Simulation summary

1. Y3C (Immm), (011) surface, ending in half a plane of Y over Y and C: r2SCAN+rVV10 directionally averaged tensile surface stress 1.0 N/m
2. GeSiO4 (P3121, no. 152), O_i defect, defect formation energy minimized over growth conditions: r2SCAN with HSE06 band edges E_form (EF at midgap) 3.16 eV
3. 4H-carborundum (P63mc, no. 186), H_i-Ti_Si pair: r²SCAN metastable (+1/0) level relative to the valence band maximum 1.85 eV, metastable (0/−1) level relative to the valence band maximum 1.01 eV
4. InCuSiS4 (I-4, no. 82), v_S defect: DD-RSH-CAM (+2/0) level relative to the valence band maximum 0.99 eV, (+2/0) level's depth below the conduction band minimum 2.40 eV, (0/−1) level relative to the valence band maximum 3.14 eV, (0/−1) level's depth below the conduction band minimum 0.25 eV, (−1/−2) level relative to the valence band maximum 3.36 eV, (−1/−2) level's depth below the conduction band minimum 0.03 eV
5. Al4GeO8 (C2/m), (20-1) surface, ending in O over Al, from the bulk band edges: r²SCAN ionization potential (IP) 9.4 eV
6. BaCu2GeSe4 (P3121), Cr on Cu's site: r2SCAN+rVV10 with HSE06 band edges no. of unpaired e⁻ (charge +1) 4, no. of unpaired e⁻ (charge 0) 5
7. barium chromate(V) (C2, no. 5), neutral v_O defect, Wyckoff position 4c at (0.17, 0.45, 0.01), O-rich limit: r2SCAN+U net magnetic moment change Δμ 2 μ_B
8. AgCd2AlTe4 (I-42m), Al vacancy: r2SCAN+rVV10 with HSE06 band edges no. of unpaired e⁻ (charge +2) 1, no. of unpaired e⁻ (charge +1) 0.00, no. of unpaired e⁻ (charge 0) 1, no. of unpaired e⁻ (charge -1) 2, no. of unpaired e⁻ (charge -2) 1, no. of unpaired e⁻ (charge -3) 0.00